DFT results

When Rb11SrK4Zn8Ge8 (space group Cm) is calculated with PBEsol+D3(BJ) (remark: doubtful), the calculated widest gap near the Fermi level is 0.252 eV. When CrIr2Ru3 (space group Amm2) is calculated with LDA (remark: doubtful: it includes the strain energy of another functional's geometry), the energy of formation is -0.09 eV/atom. We ran LDA on BiTeSe4 (space group P2/m) and found that its volume is 26.2 Å³/atom. When a Tl dopant on an In site in InBiTe2 (space group R3m) (1/7 substitution) is calculated with PBEsol, the substitution energy is -0.24 eV. When an atomically thin sheet of As5P (space group Aem2) (1 ML) is calculated with LDA (remark: doubtful), the ionization energy is 3.88 eV. We ran r2SCAN on Br substituting for Te in PbTe2 (space group I4/mcm) (1 in 16) and found that its substitution energy is -0.52 eV. When the (010) ordered Hg0.25Zn0.75Te surface (space group Cm) (film thickness 6.5 Å) is calculated with PBEsol, the surface energy is 0.29 J/m2. When the (110) GdAg2 surface (space group I4/mmm) (film thickness 13.0 Å) is calculated with r2SCAN, the surface energy is 0.94 J/m2. We ran BLYP on V2Sn3Te10 (space group C2/m) and found that its calculated band gap is 0.00 eV. When Pt2SnSi2 (space group P63/mmc) is calculated with BEEF-vdW, the density of states within about 0.4 eV of the Fermi level is 0.326 states/eV per atom. We ran r2SCAN on the (001) Y2Pt2In3 surface (space group C2/m) (film thickness 13.6 Å) and found that its density of states within about 0.2 eV of the Fermi level is 0.542 states/eV per atom. When Y2NBi (space group P4/nmm) is calculated with vdW-DF-cx, the density of states within about 0.4 eV of the Fermi level is 0.139 states/eV per atom. When the (100) MgTl2SiTe4 surface (space group I-42m) (film thickness 16.7 Å) is calculated with r2SCAN, the surface energy is 0.18 J/m2. We ran r2SCAN on the (100) Ir8In surface (space group I4/mmm) (film thickness 8.2 Å) and found that its mean distance to the nearest neighbour is 2.634 Å, its distance between the film's outermost nuclei is 6.621 Å and its shortest distance between two atoms is 2.609 Å. We ran MACE-MPA-0 (machine-learned potential) on CaCu3AuAl8 (space group C2/m) and found that its volume is 16.1 Å³/atom. We ran HSE06 on a Te dopant on an I site (next to 4 K and 2 Na) in ordered K0.6Na0.4I (space group Immm) (1/15 substitution) and found that its calculated widest gap near the Fermi level is 2.419 eV, its calculated gap between filled and empty levels is 1.349 eV, its net spin moment of the cell is 1 μB and its largest spin moment on one atom is 0.639 μB.